Simulation summary

[DFT-r2SCAN] Sn2Si5C6Ge in R3m: lattice constant a = 3.298 Å, lattice constant c = 58.58 Å, density = 4.716 g/cm³, mean distance to the nearest neighbour = 1.953 Å, shortest distance from C to its first shell of neighbours = 1.827 Å, longest distance from C to its first shell of neighbours = 2.211 Å